* Ta₂MoWSi₂C₆ (Cm), +2.4% biaxial strain in the (001) plane: HISS calculated Eg 0.00 eV
* TiZr2C2 (Immm), +3% biaxial strain in the (001) plane: PET-OMat-S (machine-learned potential) energy difference ΔE with respect to the unstrained lattice 27.38 meV per atom, ⟨σ∥⟩ (tension positive) 9.442 GPa
* C4H5N3Se (P-1): HISS calculated Eg 5.05 eV
* stishovite (silicon dioxide): HSE theoretical density 4.290 g/cm³, mean NN distance 1.756 Å, lattice constant a 4.180 Å, unit cell dimension c 2.662 Å, shortest Si nearest-neighbor distance 1.756 Å [lab value: density = 4.29 g/cm³ (stishovite, from X-ray cell), a = 4.179, c = 2.665 Å (stishovite, 298 K, X-ray diffraction)]